DFT results

When the (110) surface of SiTe2 [I-42d] (15.5 Å film) is calculated with PBE (remark: doubtful: it includes the strain energy of another functional's geometry), the surface energy is 0.4 J/m².
When bulk SiC (3C, F-43m) is measured, the smallest direct gap is 6.0 eV (298 K). When the 2H-silicon carbide (11-20) surface [#186] (4.6 Å film, hydrogen-capped) is calculated with PBE0@PBE, the calculated smallest direct gap is 5.441 eV.
We ran optB88-vdW on the SrPd2Ge2 (100) surface [#139] (8.7 Å film) (remark: doubtful: it includes the strain energy of another functional's geometry) and found that its surface energy is 1.0 J/m².
When ordered CdS0.5Se0.5 [#156] is calculated with PBE, the formation energy is -0.6 eV per atom.
We ran PBE on Nb_Ti in tausonite (strontium titanate) (1 in 8) (remark: doubtful) and found that its net spin moment of the cell is 0.013 μB and its largest spin moment on one atom is 0.002 μB.
When the face-centered cubic rhodium (001) surface (23.0 Å film) is calculated with WC (remark: doubtful: it includes the strain energy of another functional's geometry), the surface energy is 2.8 J/m².
We ran MACE-MPA-0 (machine-learned potential) on HfTiS4 [Pc] and found that its volume is 19 Å³ per atom.
When the tetragonal tungsten disilicide (110) surface (6.8 Å film) is calculated with PBEsol, the density of states within about 0.2 eV of the Fermi level is 0.679 states/eV per atom.
When a sheet of palladium selenite (PdSeO3) is calculated with HSE06, the ionization energy is 6.7 eV.
We ran PET-MAD-S 1.6 (machine-learned potential) on Ga4Al2N5P [P3m1] and found that its formation energy is -0.8 eV per atom.
We ran PBEsol on the (001) surface of Ta2NbSi6 [C222] (13.2 Å film) and found that its density of states within about 0.2 eV of the Fermi level is 0.674 states/eV per atom.
When a sheet of MoReS4 [#51] (2 layers) is calculated with PBE+D3(BJ), the work function is 4.4 eV.
When a (100)-oriented surface of boron thiophosphate (BPS4) [#82] (7.9 Å film) is calculated with LDA, the ionization energy is 5.3 eV.
When the (11-20) surface of InGaNAs [R3m] (7.2 Å film) is calculated with PBEsol, the surface energy is 0.0 J/m².
When the GaAlNP (11-20) surface [#156] (3.5 Å film) is calculated with PET-OMat-S (machine-learned potential), the surface energy is 0.4 J/m².
We ran PBEsol+U on tetragonal strontium zirconate [#140] and found that its mean electronic relative permittivity is 4.672, its long-wavelength refractive index (mean over directions) is 2.162 and its birefringence (extraordinary less ordinary index) is 0.031.